Computed values

Formula & Case & Theory & Remark & Result \\
\hline
InGaZnO$_{4}$ (amorphous) & O atom (of a hydroxyl; neighbours Ga at 1.95 Å (which has 4 O), In at 2.24 Å (6 O), In at 2.57 Å (5 O); H at 0.969 Å; 0.97 Å from the defect) at interstitial H (charge +1; as a hydroxyl; nearest metals Ga at 2.5 Å, In at 2.6 Å, In at 2.8 Å, Zn at 2.8 Å and Ga at 2.8 Å) & HSE06 on r²SCAN geometries & such values missed their lab check; a learned potential made the glass & ¹⁷O quadrupolar coupling constant C_Q -5.71 MHz; quadrupolar asymmetry parameter η$_{Q}$ 0.69 \\
amorphous In-Ga-Zn-O (In:Ga:Zn = 4:2:3) & O atom (bonded to 1 In and 2 Zn at 1.89 to 2.13 Å), no defects, quench #3 & r²SCAN with semicore states & such values missed their lab check; a learned potential made the glass & ¹⁷O quadrupolar coupling constant C_Q 5.47 MHz \\
amorphous In-Ga-Zn-O (In:Ga:Zn = 1:3:2) & O atom (bonded to 1 In, 1 Ga and 2 Zn; 2.98 Å from the defect) at an O vacancy holding two H (charge 0; as two H on metals; the missing O was bonded to 1 Ga and 3 Zn; nearest metals Ga at 1.8 Å, Zn at 2.0 Å, Zn at 2.2 Å, Zn at 2.2 Å and Ga at 3.0 Å) & HSE06 on r²SCAN geometries & such values missed their lab check; a learned potential made the glass & ¹⁷O quadrupolar coupling constant C_Q -2.96 MHz \\
amorphous In-Ga-Zn oxide (In:Ga:Zn = 3:2:1) & O atom (bonded to 2 In and 1 Ga; 3.28 Å from the defect) at an O vacancy (charge +2; the missing O was bonded to 4 In; nearest metals In at 2.4 Å, In at 2.6 Å, In at 2.6 Å, In at 2.7 Å and Ga at 3.8 Å) & r2SCAN & such values missed their lab check; a learned potential made the glass & ¹⁷O quadrupolar coupling constant C_Q 5.47 MHz; quadrupolar asymmetry parameter η$_{Q}$ 0.50 \\
amorphous In-Ga-Zn-O (In:Ga:Zn = 5:1:6) & O atom (bonded to 3 In and 1 Zn; 3.23 Å from the defect) at interstitial H (charge -1; as a hydroxyl; nearest metals In at 2.6 Å, In at 2.7 Å, In at 2.7 Å, Zn at 2.8 Å and Ga at 2.9 Å) & r2SCAN & such values missed their lab check; a learned potential made the glass; metals trap two of the electrons, and in HSE06 such forms are almost never as stable as charge +1; includes a lasting rearrangement of the glass & ¹⁷O quadrupolar coupling constant C_Q -2.52 MHz; quadrupolar asymmetry parameter η$_{Q}$ 0.39 \\
amorphous In-Ga-Zn-O (In:Ga:Zn = 2:1:3) & O atom (bonded to 2 In and 1 Ga; 3.06 Å from the defect) at an O vacancy holding one H (charge -1; as H on metal; the missing O was bonded to 1 In, 1 Ga and 2 Zn; nearest metals In at 1.9 Å, Ga at 1.9 Å, Zn at 2.4 Å, Zn at 2.4 Å and Zn at 3.4 Å) & LAK on r²SCAN geometries & such values missed their lab check; a learned potential made the glass; it may ionize in a larger cell; metals trap two of the electrons, and in HSE06 such forms are almost never as stable as charge +1 & ¹⁷O quadrupolar coupling constant C_Q 4.07 MHz \\
non-crystalline Ga-Zn oxide of metal composition Ga:Zn = 5:1 & O atom (bonded to 1 Ga and 3 Zn; 3.66 Å from the defect) at interstitial H (charge +1; as a hydroxyl; nearest metals Ga at 2.5 Å, Zn at 2.6 Å, Ga at 2.8 Å, Ga at 3.4 Å and Zn at 3.5 Å) & LAK on r²SCAN geometries & such values missed their lab check; a learned potential made the glass; includes a lasting rearrangement of the glass & ¹⁷O quadrupolar coupling constant C_Q 3.67 MHz \\
amorphous In-Zn oxide (In:Zn = 1:1) & O atom (bonded to 1 In and 3 Zn; 2.77 Å from the defect) at an O vacancy (charge +2; the missing O was bonded to 1 In and 3 Zn; nearest metals Zn at 2.0 Å, Zn at 2.2 Å, Zn at 2.5 Å, In at 2.6 Å and Zn at 3.4 Å) & r2SCAN & such values missed their lab check; a learned potential made the glass & ¹⁷O quadrupolar coupling constant C_Q -2.45 MHz; quadrupolar asymmetry parameter η$_{Q}$ 0.58 \\
non-crystalline Ga-Zn oxide of metal composition Ga:Zn = 1:1 & O atom (bonded to 3 Ga; 3.14 Å from the defect) at an O vacancy (charge +2; the missing O was bonded to 2 Ga and 1 Zn; nearest metals Zn at 2.7 Å, Ga at 2.7 Å, Ga at 3.1 Å, Zn at 3.7 Å and Ga at 3.8 Å) & LAK on r²SCAN geometries & such values missed their lab check; a learned potential made the glass & ¹⁷O quadrupolar coupling constant C_Q 3.43 MHz \\
amorphous Ga2O3 & O atom (bonded to 4 Ga; 3.06 Å from the defect) at an O vacancy (charge 0; the missing O was bonded to 3 Ga; nearest metals Ga at 1.3 Å, Ga at 1.8 Å, Ga at 1.9 Å, Ga at 3.2 Å and Ga at 3.4 Å) & LAK on r²SCAN geometries & such values missed their lab check; a learned potential made the glass; includes a lasting rearrangement of the glass & ¹⁷O quadrupolar coupling constant C_Q 2.94 MHz \\
amorphous In-Ga-Zn-O (In:Ga:Zn = 1:1:4) & O atom (bonded to 1 Ga and 3 Zn at 1.85 to 2.01 Å), no defects, quench #2 & r2SCAN & such values missed their lab check; a learned potential made the glass & ¹⁷O quadrupolar coupling constant C_Q 2.11 MHz; quadrupolar asymmetry parameter η$_{Q}$ 0.76 \\
non-crystalline In-Ga oxide of metal composition In:Ga = 3:1 & O atom (bonded to 3 In and 1 Ga; 2.70 Å from the defect) at interstitial H (charge -1; as H on metal; nearest metals In at 1.9 Å, In at 2.0 Å, Ga at 3.0 Å, In at 3.1 Å and In at 3.4 Å) & LAK on r²SCAN geometries & such values missed their lab check; a learned potential made the glass; usually not the lowest form at this charge; includes a lasting rearrangement of the glass & ¹⁷O quadrupolar coupling constant C_Q -2.31 MHz \\
amorphous In-Ga-Zn-O (In:Ga:Zn = 2:1:1) & O atom (bonded to 2 Ga and 1 Zn at 1.87 to 2.05 Å), no defects, quench #4 & HSE06 on r²SCAN geometries & such values missed their lab check; a learned potential made the glass & ¹⁷O quadrupolar coupling constant C_Q 4.88 MHz \\
amorphous Ga-Zn oxide (Ga:Zn = 1:5) & O atom (bonded to 4 Zn; 3.30 Å from the defect) at an O vacancy (charge 0; the missing O was bonded to 4 Zn; nearest metals Zn at 1.5 Å, Zn at 1.6 Å, Zn at 2.3 Å, Zn at 2.4 Å and Zn at 3.6 Å) & LAK on r²SCAN geometries & such values missed their lab check; a learned potential made the glass & ¹⁷O quadrupolar coupling constant C_Q -2.27 MHz \\
non-crystalline In-Ga oxide of metal composition In:Ga = 1:1 & O atom (bonded to 1 In and 2 Ga; to 2 In and 2 Ga without the defect; 2.98 Å from the defect) at interstitial H (charge -1; as H on metal; nearest metals In at 1.9 Å, In at 2.3 Å, In at 2.7 Å, In at 3.2 Å and Ga at 3.4 Å) & HSE06 on r²SCAN geometries & such values missed their lab check; a learned potential made the glass; usually not the lowest form at this charge & ¹⁷O quadrupolar coupling constant C_Q 4.14 MHz \\
amorphous In-Ga-Zn-O (In:Ga:Zn = 3:1:1) & O atom (bonded to 3 In and 1 Zn; 3.53 Å from the defect) at an O vacancy holding one H (charge +1; as H on metal; the missing O was bonded to 3 In and 1 Ga; nearest metals Ga at 2.0 Å, In at 2.3 Å, In at 2.4 Å, In at 2.5 Å and In at 2.9 Å) & r2SCAN & such values missed their lab check; a learned potential made the glass & ¹⁷O quadrupolar coupling constant C_Q 2.28 MHz; quadrupolar asymmetry parameter η$_{Q}$ 0.88 \\